Crystal; Space group; Case; Theory; Result
HfTa2W3C6; P4mm; -; HSE06; D(E) averaged from about 0.4 eV below to about 0.4 eV above E_F 0.322 states/eV per atom
Al1 B1 N2; No. 115; shear strain of +1.5% between the [100] and [001] directions; TASK; calculated VBM–CBM gap 4.2 eV
thortveitite-type In2Si2O7; -; -; DD-RSH-CAM; calculated VBM–CBM gap 6.8 eV
Hf1 Mg1 Pd2; No. 225; biaxially strained by +1% in the (111) plane; PBEsol; "D(E) averaged from about 0.2 eV below to about 0.2 eV above E_F 0.577 states/eV per atom; mean carrier speed at the Fermi energy 6.043 10⁵ m/s; E_strain 2.301 meV/atom; mean in-plane normal stress in the tension-positive convention 2.217 GPa"